## amorphous SiO₂ surface model (OH coverage = 4.1 nm⁻²), band of the Si-O stretch of OH bonded to Si (mixed with the bend of OH bonded to Si; motion of the slab's own bonds; the higher in wavenumber of 2 such; one mode per cell) at the reacting site after the step O-H* + SiMe3(OEt) → O-SiMe2(OEt)* + CH4, simulation cell of 1.5 nm²
rev-vdW-DF2 results
remark: one small patch, and a learned potential made the glass; the product may have lower forms
mean length of the stretching bonds: 1.610 Å